{"compound": "cyclo[CH2CH2CH2CHCH]* on Co(0001)", "method": "rev-vdW-DF2", "nearest-neighbour C_ads–Co_surf distance [Å]": 2.06, "nearest-neighbour H_ads–Co_surf distance [Å]": 1.83, "longest carbon-carbon bond length in the adsorbate [Å]": 1.54}